First-principles data

We ran optB86b-vdW on r2SCAN geometries on zinc at an interstitial site in AlNTi2 (No. 194) (remark: not checked against measurements) and found that its dissolution energy of Zn, referenced to bulk Zn is 1.60 eV. We ran HSE06 on r2SCAN geometries on an O atom (bonded to 2 In and 2 Zn; 2.84 Å from the defect) at an O vacancy (charge 0; the missing O was bonded to 2 In and 2 Zn; nearest metals In at 1.2 Å, Zn at 2.0 Å, In at 2.5 Å, Zn at 2.7 Å and Zn at 3.6 Å) in amorphous indium zinc oxide with an atomic In:Zn ratio of 1:5 (remark: such values missed their lab check; a learned potential made the glass) and found that its electric quadrupole coupling constant C_Q of the O-17 nucleus is -3.43 MHz. We ran r2SCAN ΔSCF on the vacancy–phosphorus complex (V_O–P_Si) in hafnon (hafnium silicate) (charge -3, atom: P with 1 O at 1.71 Å and 2 Hf at 2.42 to 2.56 Å, part of the defect) (remark: such values missed their lab check, which had only other elements) and found that its P 2p core-level binding energy shift relative to substitutional P on the Si site in charge state +1 is -7.80 eV, its initial-state contribution to the P 2p core-level shift relative to substitutional P on the Si site in charge state +1 is -6.43 eV and its core-hole screening contribution to the P 2p binding-energy shift with respect to substitutional P_Si with charge +1 is -1.37 eV. We ran r²SCAN on a palladium atom occupying a zirconium lattice site in baddeleyite (zirconia) (N↑ − N↓ equivalent to 2 μB at q = +2 and 1 μB at q = +1, higher-lying local minimum at q = +1) (remark: the same atoms are lower as another defect; one charge would lose its carrier to a band; the host also self-traps holes; from an extrapolated curve; such barriers missed their lab check, and real ones can be far lower) and found that its height of the crossing point above the initial-state minimum in the configuration coordinate diagram, hole capture at q = +1 is 0.25 eV and its Marcus barrier height for hole trapping at the defect with charge +1 is 0.25 eV. When INT3 of Si-O bond hydrolysis in the Si(OH)2F-OSi(OH)3 cluster model of SiO2 in water (6 further explicit waters, in pure water, associative path; at this point: adduct) is calculated with ωB97M-V/SMD//B3LYP-D4, the WBI of the Si–O bond to the leaving group is 0.32, the charge of the central Si in Knizia's intrinsic atomic orbital scheme is 1.93 e and the partial charge on the leaving oxygen from intrinsic atomic orbital analysis is -0.86 e. We ran r2SCAN+rVV10 on the band of the Si-N stretch of N bonded to three Al and Si (mixed with the symmetric Al-N stretch of N bonded to three Al and Si; skeletal bend at Al bonded to four N; one mode per cell) at the reacting site after the step SiMe3(NMe2) → SiMe3* + NMe2* on clean AlN(10-10) (computational cell 0.9 nm² in area) (remark: not checked against measurements; the product may have lower forms) and found that its I_IR per cell (E ⊥ surface) is 51 km/mol. We ran r2SCAN ΔSCF on an In atom (neighbours O at 2.02, 2.06, 2.06, 2.15 and 2.47 Å; nearest metal In at 3.31 Å; 3.27 Å from the defect) at interstitial H (charge +1; as a hydroxyl; nearest metals In at 2.6 Å, In at 2.7 Å, In at 3.1 Å, In at 3.3 Å and In at 3.4 Å) in In2O3 (amorphous) (remark: not checked against measurements; a learned potential made the glass; includes a lasting rearrangement of the glass; without the cell's charged background, about 0.2 eV higher per unit of positive charge) and found that its indium 3d core-level binding energy minus its mean value in the film without defects is 0.03 eV. When V at the (10-12)[1-210] symmetric tilt grain boundary in hcp Ru (one solute atom per 0.69 nm²) is calculated with r²SCAN (remark: not checked against measurements), the surface binding energy of the solute relative to a substitutional site in bulk Ru, negative for binding, at the most stable site on either fracture surface is -0.49 eV.